| Formula | Symmetry | System | Theory | Share of the mode's kinetic energy (on the defect's P) | Share of the mode's kinetic energy (on a Ga 2.23 Å from the defect's P, the higher in share of 2 such) | Share of the mode's kinetic energy (on a Ga 2.23 Å from the defect's P, the lower in share of 2 such) | Angle of the motion from the c axis (for the defect's P) [degrees] |
|---|---|---|---|---|---|---|---|
| wurtzite gallium nitride | P6_3mc | P-F pair (PN–FN), charge +2, Cs symmetry, local vibrational mode: the 4th highest of 4, in a phonon gap | r2SCAN | 0.74 | 0.12 | 0.11 | 89 |